DFT results

- In5Al2As5P2 (R3m): PET-MAD-S 1.6 (machine-learned potential) Voigt–Reuss–Hill shear modulus 29.50 GPa, VRH Young's modulus 76.41 GPa, elastic modulus C11 106.2 GPa, elastic modulus C12 43.08 GPa, elastic modulus C13 35.18 GPa, elastic modulus C33 120.4 GPa
- Al2 As4 B1 Ga1 (P3m1): optB88-vdW Voigt–Reuss–Hill shear modulus 42.72 GPa, VRH Young's modulus 106.7 GPa, elastic modulus C11 127.6 GPa, elastic modulus C12 45.63 GPa, elastic modulus C13 31.26 GPa, elastic modulus C33 166.9 GPa
- In1 O12 Sc6 Y1 (R-3): GGA-PBEsol Voigt–Reuss–Hill shear modulus 71.40 GPa, VRH Young's modulus 188.2 GPa, elastic modulus C11 272.0 GPa, elastic modulus C12 107.0 GPa, elastic modulus C13 136.8 GPa
- half-Heusler ScPtSb (F-43m): GGA-PBEsol Voigt–Reuss–Hill shear modulus 59.13 GPa, VRH Young's modulus 153.4 GPa, elastic modulus C11 190.4 GPa, elastic modulus C12 93.50 GPa, elastic modulus C44 67.52 GPa, ν_VRH 0.297
- ZrIrP (F-43m): PET-OMAD-S (machine-learned potential) Voigt–Reuss–Hill shear modulus 51.30 GPa, VRH Young's modulus 142.6 GPa, elastic modulus C11 269.0 GPa, elastic modulus C12 190.1 GPa, elastic modulus C44 61.16 GPa, ν_VRH 0.390
- CaCdAg4S4 (C2/m): DFT-LDA Voigt–Reuss–Hill shear modulus 22.71 GPa, VRH Young's modulus 62.87 GPa, ν_VRH 0.384, isotropic aggregate VP 4.392 km/s, transverse elastic wave velocity in the polycrystal 1.903 km/s, Debye temperature derived from elastic moduli 240.4 K
- Zr4Te3Se (C2): PET-OMat-S (machine-learned potential) Voigt–Reuss–Hill shear modulus 59.75 GPa, VRH Young's modulus 150.3 GPa, ν_VRH 0.258, isotropic aggregate VP 4.990 km/s, transverse elastic wave velocity in the polycrystal 2.851 km/s, Debye temperature derived from elastic moduli 330.0 K
- Br2 I4 Li5 Na1 (Cmmm): GGA-PBEsol Voigt–Reuss–Hill shear modulus 13.96 GPa, VRH Young's modulus 34.63 GPa, highest phonon frequency at q = 0 for the cell used in the calculation 271.6 1/cm, ν_VRH 0.240, isotropic aggregate VP 3.189 km/s, transverse elastic wave velocity in the polycrystal 1.865 km/s
- Cd2 S4 Se1 Zn3 (R3m): Stillinger-Weber (force field) Voigt–Reuss–Hill shear modulus 36.48 GPa, VRH Young's modulus 94.71 GPa, elastic modulus C11 131.4 GPa, elastic modulus C12 51.47 GPa, elastic modulus C13 50.66 GPa, elastic modulus C33 135.2 GPa
- Ba1 Ca1 Si2 Zn2 (P-3m1): PET-OMAD-S (machine-learned potential) Voigt–Reuss–Hill shear modulus 37.27 GPa, VRH Young's modulus 89.68 GPa, elastic modulus C11 128.1 GPa, elastic modulus C12 17.93 GPa, elastic modulus C13 33.69 GPa, elastic modulus C33 54.37 GPa
- Al4 As2 N1 Sb1 (I-4): PET-MAD-S 1.6 (machine-learned potential) Voigt–Reuss–Hill shear modulus 44.62 GPa, VRH Young's modulus 113.3 GPa, elastic modulus C11 123.9 GPa, elastic modulus C12 59.09 GPa, elastic modulus C13 62.69 GPa, elastic modulus C33 119.2 GPa
- Co1 Mo3 (Pm-3n): MACE-MPA-0 (machine-learned potential) Voigt–Reuss–Hill shear modulus 90.81 GPa, VRH Young's modulus 243.9 GPa, elastic modulus C11 432.0 GPa, elastic modulus C12 173.0 GPa, elastic modulus C44 71.37 GPa, ν_VRH 0.343